formula	space group	system	experimental value	functional	result
ZnRhGd	Pnma, #62	-	-	r2SCAN	volume per atom 18.9 Å3/atom
Nb3Co4Sb4	P-43m	-	-	PBE	density 7.94 g/cm³; E_coh per atom 4.98 eV/atom; density of states at the Fermi energy 0.99 per eV per atom
B4PS3	P2/m	-	-	HSE06	calculated minimum direct band gap 2.86 eV; density 2.67 g/cm³; energy relative to competing phases 62 meV per atom
Pt2MgO4	I4_1/a, #88	non-spin-polarized	-	r2SCAN	calculated energy gap 0.00 eV
Co3As2O6	I-43m, #217	gap: HSE06, wavelength: 589, thickness: 500	-	r²SCAN+U with independent particles and HSE06's gap, where absorption reaches 1 per μm	absorption onset (α = 1 μm⁻¹) 3.86 eV
rhombohedral BiAgSe2	-	-	BiAgSe2 (P-3m1): formation enthalpy = -94.1 kJ/mol (298 K, EMF)	r²SCAN+rVV10	formation enthalpy -0.33 eV/atom
FeAsO4	Imma, #74	element: Li	-	r²SCAN+U	specific capacity Q at full Li insertion 68 mAh/g
ScHSe2	Cmc21	-	-	r²SCAN+D4	volume per atom 22.9 Å3/atom
hexagonal BaF2	-	-	BaF2 (Fm-3m): band gap = 10.59 eV	HSE06	calculated energy gap 8.18 eV
Cd2(OH)4·3H2O	C2, #5	-	-	HSE06	calculated minimum direct band gap 4.35 eV
OsHfSi	F-43m, #216	-	-	LDA	volume per atom 17.8 Å3/atom
Os3Hf2Sb2	R3m, #160	-	-	rev-vdW-DF2	density 15.01 g/cm³; energy relative to competing phases 146 meV per atom
CdRbSb	P4/nmm, #129	-	-	r²SCAN+rVV10	volume per atom 33.5 Å3/atom
In2IrLa	Cmcm, #63	-	-	r2SCAN	density 9.96 g/cm³; E_coh per atom 4.66 eV/atom; density of states at the Fermi energy 0.46 per eV per atom
Mn2Li4P3	C2, #5	-	-	r2SCAN	formation enthalpy -0.72 eV/atom
HfTlLiSe3	Cmcm, #63	-	-	HSE06	calculated minimum direct band gap 1.98 eV
AlYF6	Fm-3m, #225	-	-	r2SCAN	formation enthalpy -4.13 eV/atom
Bi4Ac4LaCsS2	P-3m1, #164	-	-	optB86b-vdW	volume per atom 37.5 Å3/atom
iridarsenite (IrAs2)	P21/c	-	-	r²SCAN+rVV10	total magnetic moment per atom 0.00 Bohr magnetons per atom
Cu2UO10P2	C2/m, #12	-	-	r2SCAN	total magnetic moment per atom 0.00 Bohr magnetons per atom
CsCr5Se8	C2/m	-	-	r2SCAN	volume per atom 22.4 Å3/atom
PaCa2Si6	R3m, #160	-	-	r2SCAN	volume per atom 21.4 Å3/atom
Mn2NiSe4	C2/m, #12	-	-	r²SCAN+rVV10	volume per atom 18.7 Å3/atom
MnZnF6	R-3, #148	-	-	r2SCAN	calculated minimum direct band gap 2.98 eV
GaAuHf	F-43m, #216	-	-	r2SCAN	density 12.32 g/cm³; energy relative to competing phases -23 meV per atom; E_coh per atom 4.80 eV/atom
Fe9Y2S8	C2/m, #12	-	-	r2SCAN	maximum local moment m_max 3.21 μB; J_s 1.03 T; Fermi-level spin polarization magnitude 100 %; energy of the lowest non-ferromagnetic order relative to the ferromagnetic state 17 meV per magnetic atom
LiCrC2N4	Pnnm, #58	-	-	PBE	calculated minimum direct band gap 1.61 eV
Mn3Li2F12	Cmm2, #35	-	-	r²SCAN+U	calculated energy gap 1.29 eV
PdSnI6	P-31c	-	-	r²SCAN+rVV10	total magnetic moment per atom 0.00 Bohr magnetons per atom
VSbO4	P-42_1m, #113	-	-	r²SCAN+U	total magnetic moment per atom 0.00 Bohr magnetons per atom
MgBaLi3	C2, #5	-	-	r2SCAN	total magnetic moment per atom 0.10 Bohr magnetons per atom
GeP	I4mm, #107	-	-	r²SCAN+rVV10	total magnetic moment per atom 0.00 Bohr magnetons per atom